| formula | symmetry | case | method | remark | result |
|---|---|---|---|---|---|
| BaHf2O5 | C2/m, #12 | +2.25% [010] uniaxial strain | GGA-PBEsol | - | total energy per atom referenced to zero strain 5.414 meV per atom; axial stress under uniaxial loading (tensile positive) 5.362 GPa |
| ordered W0.25Mo0.75 | R-3m, #166 | -1.2% [1-100] uniaxial strain | PET-MAD-S 1.6 (machine-learned potential) | - | total energy per atom referenced to zero strain 1.950 meV per atom; axial stress under uniaxial loading (tensile positive) -3.289 GPa |
| As3W2 | C2/m, #12 | +0.8% [100] uniaxial strain | PET-OMat-S (machine-learned potential) | - | total energy per atom referenced to zero strain 0.454 meV per atom; axial stress under uniaxial loading (tensile positive) 1.033 GPa |
| K5RbS6 | Amm2, #38 | ε_biax = -3% in the (100) plane | PET-MAD-S 1.6 (machine-learned potential) | - | total energy per atom referenced to zero strain 7.035 meV per atom; mean in-plane stress σ_∥ (positive = tensile) -1.200 GPa |
| C5Si3 | P-43m, #215 | ε_biax = -1.5% in the (001) plane | SevenNet-l3i5 (machine-learned potential) | - | total energy per atom referenced to zero strain 5.336 meV per atom; mean in-plane stress σ_∥ (positive = tensile) -6.129 GPa |
| famatinite Cu3SbS4 | I-42m | +1.5% biaxial strain in the (001) plane, other dimensions held | DFT-LDA | - | total energy per atom referenced to zero strain 4.805 meV per atom; mean in-plane stress σ_∥ (positive = tensile) 2.589 GPa |
| O6SnSr2Ti | P4/m, #83 | -2.25% (110) biaxial strain, out-of-plane dimension fixed | rigid-ion Morse (force field) | doubtful | total energy per atom referenced to zero strain 16.37 meV per atom; mean in-plane stress σ_∥ (positive = tensile) -9.732 GPa |
| Co2Fe2Ni3Pt | Pmm2, #25 | -2.4% [100] uniaxial strain | EAM (force field) | - | total energy per atom referenced to zero strain 1.328 meV per atom; axial stress under uniaxial loading (tensile positive) -1.366 GPa |
| SSe3SnZr | P3m1, #156 | ε_biax = -1% in the (0001) plane | PBE+D3(BJ) | - | total energy per atom referenced to zero strain 2.169 meV per atom; mean in-plane stress σ_∥ (positive = tensile) -1.416 GPa |
| cubic O3SrTi | Pm-3m, #221 | ε_biax = -0.8% in the (001) plane | rigid-ion Morse (force field) | - | total energy per atom referenced to zero strain 1.270 meV per atom; mean in-plane stress σ_∥ (positive = tensile) -2.134 GPa |
| Ni3PdSi4 | Pm, #6 | under uniaxial strain of +2.4% in the [010] direction, other dimensions fixed | GFN1-xTB (tight binding) | doubtful: it relaxed to a cell whose proportions differ from the given one's by over 8% | total energy per atom referenced to zero strain 3.161 meV per atom; axial stress under uniaxial loading (tensile positive) 2.720 GPa |
| AsCoRh | Pnma, #62 | +3.6% [010] uniaxial strain | MACE-MPA-0 (machine-learned potential) | - | total energy per atom referenced to zero strain 9.448 meV per atom; axial stress under uniaxial loading (tensile positive) 6.388 GPa |
| C | Fd-3m | +4.5% uniaxial strain along [001], other dimensions held | Tersoff (force field) | - | total energy per atom referenced to zero strain 36.61 meV per atom; axial stress under uniaxial loading (tensile positive) 44.81 GPa |
| B1 OZn | - | ε_biax = -1% in the (110) plane | GGA-PBEsol | - | total energy per atom referenced to zero strain 2.249 meV per atom; mean in-plane stress σ_∥ (positive = tensile) -2.991 GPa |
| ordered Mg0.25Zn0.75O | P3m1, #156 | ε_biax = -2% in the (0001) plane | rigid-ion Morse (force field) | - | total energy per atom referenced to zero strain 5.537 meV per atom; mean in-plane stress σ_∥ (positive = tensile) -3.909 GPa |
| ordered Zn0.75Cd0.25S0.5Se0.25Te0.25 | Cm, #8 | ε_biax = +0.5% in the (001) plane | Stillinger-Weber (force field) | - | total energy per atom referenced to zero strain 0.491 meV per atom; mean in-plane stress σ_∥ (positive = tensile) 0.651 GPa |
| wurtzite InN | - | ε_biax = -1% in the (11-20) plane | PW91 | - | total energy per atom referenced to zero strain 1.893 meV per atom; mean in-plane stress σ_∥ (positive = tensile) -1.878 GPa |
| GaAlP2 | P-4m2 | -2.4% biaxial strain in the (100) plane | GFN1-xTB (tight binding) | - | total energy per atom referenced to zero strain 11.16 meV per atom; mean in-plane stress σ_∥ (positive = tensile) -3.513 GPa |
| InO3Sc | R3c, #161 | +1% (10-10) biaxial strain, out-of-plane dimension fixed | MACE-MPA-0 (machine-learned potential) | - | total energy per atom referenced to zero strain 2.750 meV per atom; mean in-plane stress σ_∥ (positive = tensile) 3.414 GPa |
| ordered Ta0.5Nb0.5P | Imm2, #44 | ε_biax = -1.2% in the (010) plane | r²SCAN | - | total energy per atom referenced to zero strain 5.208 meV per atom; mean in-plane stress σ_∥ (positive = tensile) -4.150 GPa |
| ordered Zr0.5Ti0.5O2 | Cmmm, #65 | ε_biax = +3.6% in the (001) plane | PET-MAD-S 1.6 (machine-learned potential) | - | total energy per atom referenced to zero strain 31.13 meV per atom; mean in-plane stress σ_∥ (positive = tensile) 11.19 GPa |
| Mg3InGaO6 | R3m | -3% uniaxial strain along [0001] | GGA-PBEsol | - | total energy per atom referenced to zero strain 5.861 meV per atom; axial stress under uniaxial loading (tensile positive) -5.077 GPa |
| Te2W | - | ultrathin sheet, isotropic in-plane strain of +1% | GGA-PBEsol | - | total energy per atom referenced to zero strain 2.206 meV per atom; average in-plane stress (tensile positive) 1.088 N/m |
| ordered Mo0.5W0.5S2 | P-6m2, #187 | +1% (0001) biaxial strain, out-of-plane dimension fixed | GFN1-xTB (tight binding) | doubtful: it relaxed to a cell whose proportions differ from the given one's by over 8% | total energy per atom referenced to zero strain 2.310 meV per atom; mean in-plane stress σ_∥ (positive = tensile) 2.111 GPa |
| TiSnS4 | Pc | +2.4% biaxial strain in the (001) plane | GGA-PBEsol | - | total energy per atom referenced to zero strain 4.822 meV per atom; mean in-plane stress σ_∥ (positive = tensile) 1.507 GPa |
| Cd5S5SeZn | P2, #3 | -1.5% [001] uniaxial strain | SevenNet-l3i5 (machine-learned potential) | - | total energy per atom referenced to zero strain 0.577 meV per atom; axial stress under uniaxial loading (tensile positive) -0.469 GPa |
| Ga2AlP3 | P3m1 | +2.4% biaxial strain in the (0001) plane | PBE+D4 | - | total energy per atom referenced to zero strain 13.64 meV per atom; mean in-plane stress σ_∥ (positive = tensile) 4.356 GPa |
| Ga6AlP2As5 | Cm | -1% uniaxial strain along [100] | SevenNet-l3i5 (machine-learned potential) | - | total energy per atom referenced to zero strain 0.466 meV per atom; axial stress under uniaxial loading (tensile positive) -0.643 GPa |
| CdSn3O4 | - | sheet, +2% uniaxial strain in its plane, at right angles to a shortest lattice vector | MACE-MPA-0 (machine-learned potential) | - | total energy per atom referenced to zero strain 2.590 meV per atom; uniaxial membrane stress (negative in compression) 1.041 N/m |
| Pb3SeSnTe3 | P4/mmm, #123 | under uniaxial strain of +1% in the [110] direction, other dimensions fixed | DFT-LDA | - | total energy per atom referenced to zero strain 1.297 meV per atom; axial stress under uniaxial loading (tensile positive) 1.336 GPa |
| BrCdCsI2 | Pmmm, #47 | under uniaxial strain of +2.4% in the [010] direction, other dimensions fixed | DFT-LDA | - | total energy per atom referenced to zero strain 3.600 meV per atom; axial stress under uniaxial loading (tensile positive) 1.260 GPa |
| B2 RuSi | - | +3.6% shear, axes [001] and [110] | r²SCAN | - | total energy per atom referenced to zero strain 3.299 meV per atom; shearing stress 2.712 GPa |